Within r2SCAN+rVV10//rev-vdW-DF2, the reaction Ir(acac)(CO)2* → Ir(acac)(CO)* + CO* on Si-terminated IrSi(011) (axes b < a < c) (acac: acetylacetonate) (remark: the same calculation in rev-vdW-DF2 missed its lab check; the saddle has no imaginary mode on a rigid slab) is found to have an activation energy from the adsorbed reactant of 0.63 eV and a transition-state energy referenced to the vapour-phase reactant of -2.72 eV.

Within optB88-vdW//rev-vdW-DF2, the elementary step CH2NH* + * → CHNH* + H* on Mo(321) (remark: the same calculation in rev-vdW-DF2 missed its lab check) is found to have an activation energy from the adsorbed reactant of 0.47 eV and a transition-state energy referenced to the vapour-phase reactant of -2.11 eV.

Within r2SCAN+rVV10//rev-vdW-DF2, the reaction MeCpH* → (MeCp)* + H* on Ru(0001) (MeCpH: 1-methylcyclopentadiene) (remark: the same calculation in rev-vdW-DF2 missed its lab check) is found to have an activation energy from the adsorbed reactant of 0.28 eV and a transition-state energy referenced to the vapour-phase reactant of -2.50 eV.

Within optB88-vdW//rev-vdW-DF2, CHNC* → CH* + CN* on Rh(111) (remark: the same calculation in rev-vdW-DF2 missed its lab check) is found to have an activation energy from the adsorbed reactant of 0.57 eV.